First-principles data

formula  space group  theory  result
tetragonal Mg3Cu5  P4/mmm  r²SCAN  mean Bader charge (Mg) 1.56 e; mean Bader charge (Cu) -0.94 e
hexagonal U2RhSi3  P6/mmm  r²SCAN  mean Bader charge (U) 1.53 e; mean Bader charge (Rh) -1.35 e; mean Bader charge (Si) -0.57 e
orthorhombic Cr2FeIr3  Cmmm  r²SCAN  mean Bader charge (Cr) 0.99 e; mean Bader charge (Fe) 0.63 e; mean Bader charge (Ir) -0.87 e
orthorhombic CeIrGe  Pnma  r²SCAN  mean Bader charge (Ce) 1.49 e; mean Bader charge (Ir) -1.34 e; mean Bader charge (Ge) -0.15 e
monoclinic Sr3Au4Sb2  C2/m  r²SCAN+rVV10  mean Bader charge (Sr) 1.46 e; mean Bader charge (Au) -0.81 e; mean Bader charge (Sb) -0.57 e
trigonal SnP3O9  P312  r²SCAN  mean Bader charge (Sn) 2.25 e; mean Bader charge (P) 3.88 e; mean Bader charge (O) -1.54 e
orthorhombic Ba2Al3Si  Pmm2  r²SCAN  mean Bader charge (Ba) 1.21 e; mean Bader charge (Al) -0.07 e; mean Bader charge (Si) -2.20 e
orthorhombic TiW  Pmmn  r²SCAN  mean Bader charge (Ti) 0.87 e; mean Bader charge (W) -0.87 e
orthorhombic YbRuB4  Pbam  r²SCAN  mean Bader charge (Yb) 1.57 e; mean Bader charge (Ru) 0.09 e; mean Bader charge (B) -0.41 e
monoclinic C10H10Cl2O3  P21  r²SCAN+rVV10  mean Bader charge (C) 0.22 e; mean Bader charge (H) 0.18 e; mean Bader charge (O) -1.18 e; mean Bader charge (Cl) -0.23 e
triclinic C13H13N3O3  P-1  r²SCAN+rVV10  mean Bader charge (C) 0.27 e; mean Bader charge (H) 0.07 e; mean Bader charge (O) -0.74 e; mean Bader charge (N) -0.76 e
orthorhombic Cs3SI  Pnma  r²SCAN+rVV10  mean Bader charge (Cs) 0.77 e; mean Bader charge (S) -1.48 e; mean Bader charge (I) -0.81 e
SrPbHg2F8  I-4m2  r²SCAN  mean Bader charge (Sr) 1.73 e; mean Bader charge (Pb) 1.63 e; mean Bader charge (Hg) 1.36 e; mean Bader charge (F) -0.76 e
hexagonal LaHg2  P6/mmm  r²SCAN  mean Bader charge (La) 1.46 e; mean Bader charge (Hg) -0.73 e
tetragonal Ba5Ge3  P4/ncc  r²SCAN  mean Bader charge (Ba) 1.09 e; mean Bader charge (Ge) -1.81 e
triclinic C12H10BrNO  P-1  r²SCAN+rVV10  mean Bader charge (C) 0.15 e; mean Bader charge (H) 0.09 e; mean Bader charge (O) -1.19 e; mean Bader charge (N) -1.31 e; mean Bader charge (Br) -0.17 e